DFT results

PBEsol predicts that neutral antisite Si on the Sn sublattice in Sn2SiGeO8 (No. 71) (calculated in a cell of 24 atoms) has a calculated maximum gap around the Fermi energy of 1.183 eV and a calculated HOMO-LUMO gap of 1.183 eV.

PBEsol gives a neutral missing Ta atom (next to 8 Ta) in Ta3Nb (No. 225) (32-site supercell, μ_Nb at the Nb-rich limit) a formation enthalpy of 3.11 eV.